Calculated properties

When tetragonal SrMgZnGa2 (space group #119) (+1.5% (110) biaxial strain, out-of-plane dimension fixed) is calculated with HSE06, the density of states within about 0.2 eV of the Fermi energy is 0.406 states/eV per atom, the total energy per atom referenced to zero strain is 3.610 meV atom⁻¹ and the mean in-plane stress (negative in compression) is 1.585 GPa.